## hafnon (hafnium(IV) silicate), La-B pair (La_Hf–B_Si), ground-state structure at each charge state q
DD-r²SCAN results
remark: the pair may not be bound; not checked against measurements
lowest eigenvalue of the elastic dipole tensor in charge state -2, with the Fermi level at the VBM (positive for lattice expansion): 16.1 eV
intermediate principal value of the elastic dipole tensor (positive = expansive) for charge state -2, Fermi level at the VBM: 19.0 eV
elastic dipole tensor, max. principal value (q = -2, E_F at VBM, > 0 for expansion): 19.4 eV

## normal spinel magnesium aluminium oxide, Hf substituting for Mg (Hf_Mg), each chemical potential set to the energy per atom of the pure element
hybrid DFT (HSE06) results
remark: a hybrid suits this metal reservoir poorly; not checked against measurements
defect formation energy ΔH_D,q (q = -1, E_F = E_V): 12.10 eV

## gaseous Hf(OtBu)3, name: tris(tert-butoxo)hafnium
binary-encounter-Bethe (BEB) theory on G0W0 levels//ωB97X-D3(BJ) results
remark: not checked against measurements
electron-impact ionisation rate coefficient for Maxwellian electrons at kT = 2 eV: 2e-15 m³/s
electron-impact ionisation rate coefficient for Maxwellian electrons at kT = 3 eV: 1.1e-14 m³/s
electron-impact ionisation rate coefficient for Maxwellian electrons at kT = 5 eV: 6.5e-14 m³/s
electron-impact ionisation rate coefficient for Maxwellian electrons at kT = 10 eV: 3.2e-13 m³/s

## Si(100)-(2×1):H,OH in which every dimer carries one OH and one H and every OH sits on the same side of the row, etch step (*Si)2(*SiH)Si(OH) + HBr(g) → (*Si)2(*SiH)SiBr + H2O(g) (HBr replacing OH), cell area 1.18 nm²
ωB97M-V//r²SCAN+rVV10 results
remark: r2SCAN+rVV10 missed its lab check on barriers; a higher saddle may lie on the way; the saddle covers only a later part of the step; the surface is metastable, as it has a lower form
E_a from the adsorbed state: 0.46 eV

## gaseous FeS2, name: iron disulfide
binary-encounter-Bethe (BEB) theory on G0W0 levels//ωB97X-D3(BJ) results
remark: not checked against measurements; a ground state's spin is unsure; spin-contaminated
total electron ionization cross section at 10 eV: 0.0490 Å²
total electron ionization cross section at 12 eV: 0.931 Å²
total electron ionization cross section at 15 eV: 2.89 Å²
total electron ionization cross section at 20 eV: 5.53 Å²
total electron ionization cross section at 30 eV: 8.85 Å²
total electron ionization cross section at 50 eV: 11.1 Å²

## baddeleyite-type hafnium(IV) oxide, Sc-Lu pair (Sc_Hf–Lu_Hf), charge -1, spin 1/2, about C1 symmetry, nucleus: O with 2 Hf at 2.03 to 2.12 Å and 1 Sc at 2.06 Å, 2.73 Å from the atom with the most spin
DD-PBE0 on HSE06 geometries results
remark: this charge is never the stable one
isotropic part of the ¹⁷O hyperfine tensor: -10.4 MHz
¹⁷O anisotropic HFCC A_aniso (A∥ = A_iso + 2A_aniso): -10.5 MHz
nuclear quadrupole coupling constant of ¹⁷O: -1.14 MHz
integrated spin magnetization in the atom's Voronoi volume: 0.061 electrons

## β-Si3N4(0001) with 6.0 NH2 and 6.0 NH per nm², band of the rock of NH2 bonded to Si (mixed with the antisymmetric Si-N stretch of NH bonded to two Si; 2 modes per cell) at the reacting site before the step N-H* + SiH3(NiPr2) → N-SiH3* + HNiPr2, 1.5 nm² cell
r²SCAN+rVV10 results
remark: not checked against measurements; less sure, as it couples to atoms that were held
absolute IR intensity A per cell (E-field perpendicular to the surface): 5.6 km/mol

## amorphous indium zinc oxide with an atomic In:Zn ratio of 1:3, Zn atom (with a share of the trapped electrons; neighbours O at 1.98, 2.06 and 2.07 Å; nearest metal Zn at 2.45 Å; 1.9 Å from the defect) at an O vacancy (charge 0; the missing O was bonded to 1 In and 3 Zn; nearest metals Zn at 1.8 Å, Zn at 1.9 Å, In at 2.2 Å, Zn at 2.8 Å and Zn at 3.4 Å)
DFT (r2SCAN) results
remark: not checked against measurements; a learned potential made the glass; with the core hole its sign may differ
Zn 1s XPS binding energy shift (initial-state approximation) referenced to the mean of all Zn sites in the defect-free film: 1.00 eV
initial-state zinc 1s core-electron binding energy minus that of the same atom without the defect: 0.48 eV

## amorphous SiO2 with an amorphous Hf0.5Zr0.5O2 overlayer, O atom (bonded to 2 Si at 1.70 to 1.73 Å and 1 Zr at 2.27 Å; 3.7 Å from the defect's centre; 0.1 Å into the amorphous Hf0.5Zr0.5O2 from the interface) at an O vacancy (charge +2; 3.1 Å into the amorphous SiO2 from the interface) in a stack
PBEsol ΔSCF on HSE06 geometries results
remark: atoms' shifts narrowly missed their lab check; one small model of the interface; includes a wider rearrangement of the stack
defect-induced shift in the O 1s binding energy of the same atom: 1.62 eV
initial-state contribution to the O 1s core-level shift relative to the same atom without the defect: 1.23 eV
ΔE_B^final(O 1s), screening term only, vs. the same atom without the defect: 0.39 eV

## rhodium monosilicide (RhSi) [No. 62], Na substituting for Si (Na_Si)
DFT (r2SCAN) results
partial charge on sodium from Bader analysis: 0.74 e
μ(Na): 0 μ_B
relaxation volume: 6.1 Å^3
nearest Na–Rh separation: 2.52 Å
nearest Na–Si separation: 2.77 Å

## niobium trialuminide (NbAl3) [No. 139], La substituting for Nb (La_Nb), Δμ_i ≤ 0 and vacancy E_f ≥ 0 as the only bounds on the rich limits, no limits from other compounds
DFT (r2SCAN) results
remark: not checked against measurements
solution energy of La under Nb-rich conditions, relative to bulk La: 3.27 eV
solution energy of La under Al-rich conditions, relative to bulk La: 1.34 eV

## bare siloxane-terminated α-quartz SiO2(0001), reaction H2 → H* + H* (dissociative adsorption), simulation cell of area 1.44 nm²
r²SCAN+rVV10 results
remark: another bond may react more easily; may be largely strain
Δμ⊥ of the cell (outward), products adsorbed relative to the surface before the step: 0.08 e Å

## clean AlN(10-10) slab, surface Al atom (bonded to 3 N, and to Cl of the adsorbate; 0.1 Å below the adsorbate-free surface's top heavy atom) beside intact adsorbed Cl2, at a coverage of 1.08/nm²
r²SCAN ΔSCF on r²SCAN+rVV10 geometries results
remark: its lab check passed, but had no case like this; its calibration, in a metal, may not carry over; at best metastable, as a reacted form is lower
binding energy E_b of the aluminum 2p3/2 level with respect to the vacuum level of the surface without adsorbates (calibrated to one measured line): 78.37 eV

## outward F diffusion step at the RhAl(110) surface terminated by Al and Rh, the most weakly bound atom of an adsorbed layer of 10.6 F atoms/nm² (8 per cell), with the others left on the surface, from its most stable site 2.15 to 4.3 Å deep to that on the surface
RPBE on rescaled rev-vdW-DF2 geometries results
remark: not checked against measurements; the layer reconstructs the surface, and other reconstructions may be lower; metastable, as a structure with a displaced host atom lies over 1 eV lower
overall activation energy (no ZPE): 0.16 eV

## bare Ru(0001), O atom (bonded to C and Hf, and to Ru of the surface) of intact adsorbed Hf(MeCp)2Me(OMe), coverage 0.63 per nm²
PBEsol ΔSCF on r²SCAN+rVV10 geometries results
remark: not checked against measurements; partly dissociated, with a bond stretched by over 18%; at best metastable, as a reacted form is lower
core-level O 1s binding-energy shift (relative to O bonded to C and Hf in gaseous Hf(MeCp)2Me(OMe), after adding the adsorbate-free surface's work function): 0.42 eV

## bixbyite yttrium sesquioxide, H-N pair (H_i–N_O), defect charge 0, C1 point symmetry
PBEsol at r²SCAN's lattice results
H···A distance (A = nearest acceptor faced by the defect H, here O): 2.158 Å
d(N–H) at the defect: 1.047 Å

## zirconium(IV) silicate (ZrSiO4) [No. 141], La-La pair (La_Zr–La_Zr), charge -1, spin 1/2, about Cs symmetry, nucleus: Zr with 8 O at 2.08 to 2.32 Å, 4.53 Å from the atom with the most spin
DD-PBE0 on HSE06 geometries results
remark: the isotropic part is numerically unsure by about 3 MHz; the isotropic part lacks core polarization
a_iso(⁹¹Zr): -2.72 MHz

## an O vacancy near the interface of amorphous Al2O3 on monolayer WSe2, 4.3 Å into the amorphous Al2O3 from interface 2, at a site bonded to 3 Al
r²SCAN+rVV10 results
remark: one site in one model; one charge is only metastable; the glass itself may hold the carrier; includes a wider rearrangement of the stack; the defect moves or rebonds away from this site; not converged with the cell's size; a lower structure may be missing; the same calculation in HSE06 missed its lab check
E(+2/0) − E_v, 1L-WSe2: 1.91 eV

## zincblende gallium monophosphide [No. 216], vacancy-Cd pair (V_P–Cd_Ga), charge +1, spin 1/2, about Cs symmetry, nucleus: Ga with 3 P at 2.31 to 2.32 Å, 4.3 Å from the atom with the most spin
hybrid DFT (HSE06) results
remark: this charge is never the stable one
integrated spin magnetization in the atom's Voronoi volume: 0.149 electrons
s-orbital spin population in the atom's PAW sphere: 0.003 electrons
local p-channel spin population (PAW-sphere projection): 0.059 electrons
integrated d spin density inside the atomic PAW sphere: 0.002 electrons

## amorphous In-Ga oxide (In:Ga = 1:1), In atom (with a share of the trapped electrons; neighbours O at 2.13 and 2.21 Å; nearest metal Ga at 3.15 Å; 2.82 Å from the defect) at interstitial H (charge -1; as a hydroxyl; nearest metals Ga at 2.4 Å, In at 2.7 Å, In at 2.8 Å, Ga at 3.0 Å and Ga at 3.1 Å)
r²SCAN ΔSCF results
remark: not checked against measurements; a learned potential made the glass; it may ionize in a larger cell; metals trap two of the electrons, and in HSE06 such forms are almost never as stable as charge +1; without the cell's charged background, about 0.2 eV higher per unit of positive charge
In 3d core-level binding energy shift relative to the In average in the defect-free film: -0.88 eV

## isolated slab with 6 metal-atom layers built from bulk P21/c ZrO2 in the (001) orientation, bare 2×1 supercell of 54 Å² with 1 Ba substituting for Zr and 1 O vacancy, dopants in cation layer 2 from the surface
r²SCAN+rVV10 results
remark: not checked against measurements; includes a lasting rearrangement of the host; the k-mesh can miss a band edge
ionization energy of the surface near the dopants: 7.59 eV
ionization energy (IE) on the side opposite the dopants: 8.11 eV
EA (surface nearest the dopants): 3.32 eV
electron affinity E_ea of the film face away from the dopants: 3.83 eV
computed bandgap energy (counting any surface states): 4.27 eV

## Ge-substituted BP (F-43m, P-site dopant fraction 3.12%, dopant concentration 1.3×10²¹ cm⁻³), neutral dopants in a periodic supercell, undoped r2SCAN lattice parameters, without SOC
TASK on r²SCAN geometries results
remark: not checked against measurements
Fermi energy below the valence band edge for jellium doping of the pure host to the same hole density: 0.404 eV

## 4H-SiC [P63mc], P on Si's site next to a vacancy of Si, on the hexagonal site of Si and the quasi-cubic site of Si, net spin 1 μB at charge -2 and 0 μB at charge -3
hybrid DFT (HSE06) results
generalised configuration coordinate offset ΔQ between the -2 and -3 charge states: 0.72 amu^½ Å
largest atom displacement on changing charge state, -2/-3: 0.07 Å

## V_Ga near the interface of SiO2 with the (1-100) face of GaN, 1.5 Å from the interface 2 plane, in GaN, coordinated to 4 N
HISS results
remark: one site in one model; the same calculation in HSE06 missed its lab check
U_eff = E(q+1) + E(q−1) − 2E(q) at q = -1: 0.40 eV